First-principles data

Crystal & System & Functional & Remark & Result \\
\hline
amorphous phase of GeS$_{2}$ & reaction Ge-S + NH3 → Ge-NH2 + H-S of one molecule with one Ge-S bond, once the molecule has reacted with one 2.14 Å bond between the attacked Ge (bonded to 3 S) and the leaving S (bonded to 2 Ge, bond angle 100°), selected for its low transition state & r2SCAN+rVV10 & a learned potential made the glass; the attacked bond doesn't fully break & net charge on the attacked Ge by Bader partitioning 1.59 e; Bader charge on the leaving S atom -0.36 e; q$_{Bader}$(N of the molecule) -1.33 e; AIM charge on the hydrogen atom being transferred 0.08 e \\
amorphous GeSe & reaction Ge-Ge + H2 → Ge-H + H-Ge of one molecule with one Ge-Ge bond, at one 2.7 Å bond picked for a low transition state, with the attacked Ge bonded to 3 Se and 1 Ge, and the leaving Ge to 2 Se and 2 Ge at angles of 101°, 113° and 127° to the bond, in the product & r2SCAN+rVV10 & a learned potential made the glass; other bonds change too & net charge on the attacked Ge by Bader partitioning 1.00 e; Bader charge on the leaving Ge atom 0.70 e; Bader effective charge of the attacking H atom from the molecule -0.18 e; AIM charge on the hydrogen atom being transferred -0.28 e \\